- Al1 Li2 Si1 in F-43m: PBE magnetic moment per atom 0.00 μB per atom
- Rh1 Sb1 Se1 in P2_13: r²SCAN magnetic moment per atom 0.00 μB per atom